Hg3BaTe (#129) by r2SCAN → localized surface plasmon resonance quality factor −ε_1/ε_2 at 555 nm 0.00, 555 nm reflectivity 39 %, daylight transmittance at a film thickness of 10 nm 37 %, difference in %R between polarizations (λ = 555 nm) 10 points
WC-type ZrTe by r2SCAN+rVV10 → localized surface plasmon resonance quality factor −ε_1/ε_2 at 555 nm 0.00, 555 nm reflectivity 44 %, daylight transmittance at a film thickness of 10 nm 31 %, difference in %R between polarizations (λ = 555 nm) 4 points
Sn4KRb (#8) by r2SCAN → localized surface plasmon resonance quality factor −ε_1/ε_2 at 555 nm 0.00, 555 nm reflectivity 44 %, daylight transmittance at a film thickness of 10 nm 28 %, difference in %R between polarizations (λ = 555 nm) 19 points